Simulation summary

1. niobium sulfide Nb<sub>5</sub>S<sub>8</sub> (#149): r²SCAN+rVV10 (remark: the magnetic order is undecided) magnetic moment 0.03 μB/atom
2. CsYSiS4 (P212121): r²SCAN shear modulus 14 GPa, Young's modulus 35 GPa
3. AlInMgSiO<sub>6</sub> (#4), (100) facet: r²SCAN ionization potential 6.85 eV
4. Al<sub>5</sub>Ir<sub>3</sub>Os<sub>5</sub>Fe<sub>2</sub>Ta<sub>2</sub>ZrHf<sub>2</sub> (#5): r²SCAN formation energy -0.69 eV/atom
5. CoO(OH) (Pnma): r²SCAN+U density 5.40 g/cm³, energy above competing phases 22 meV/atom [measured: CoO(OH) (R-3m): density 4.72 g/cm³]
6. Cs4Ni2Te5S (C2): r²SCAN+rVV10 volume 38.4 Å³/atom
7. strontium iridium arsenide SrIr<sub>2</sub>As<sub>2</sub> (#139), (116) facet: r²SCAN+rVV10 work function 3.58 eV
8. barium copper silicide BaCu<sub>2</sub>Si (#194), (10-13) facet: r²SCAN work function 2.89 eV
9. Sm<sub>2</sub>Ge<sub>2</sub>O<sub>7</sub> pyrochlore: r²SCAN+rVV10 formation energy -2.85 eV/atom
10. cadmium zinc selenide Cd<sub>2</sub>ZnSe<sub>3</sub> (#9), substitutional arsenic on the selenium site (AsSe): r²SCAN, against HSE06's band edges defect's acceptor level, above the valence-band top 0.70 eV, defect's deepest level, from the nearer band edge 0.70 eV
11. copper gallium oxide Cu<sub>3</sub>Ga<sub>9</sub>O<sub>16</sub> (#2): r²SCAN+U+rVV10 formation energy -1.87 eV/atom
12. chalcopyrite CdSiP<sub>2</sub>, (110) facet: r²SCAN semilocal ionisation energy 5.56 eV, semilocal electron affinity 3.96 eV
13. magnesium zinc titanium oxide MgZnTiO<sub>4</sub> (#91): r²SCAN computed band gap 3.21 eV
14. Zn29GeTe24S6 (C2): HSEsol formation energy -0.60 eV/atom
15. calcium silver magnesium fluoride Ca<sub>5</sub>Ag<sub>4</sub>Mg<sub>5</sub>F<sub>24</sub> (#14): r²SCAN density 4.23 g/cm³, energy above competing phases 21 meV/atom, cohesive energy 4.77 eV/atom
16. lead actinium oxide Pb<sub>2</sub>Ac<sub>2</sub>O<sub>7</sub> (#227), (331) facet: r²SCAN+rVV10 (remark: may be polar) surface energy 1.29 J/m2